First-principles data

We ran HSE06 on Ga2O3 (P63/mmc) and found that its cell length a is 3.146 Å and its c lattice constant is 11.92 Å.
When Sn substituting for Al (site 1 of 3) in GaAl2Sb3 (P2) (1 in 8) is calculated with r2SCAN, the cell length a is 6.227 Å, the cell parameter along the b axis is 6.233 Å, the c lattice constant is 9.790 Å, the mean distance between the dopant and its 4 nearest neighbours is 2.856 Å and the relative change in volume per atom is 2.674 %.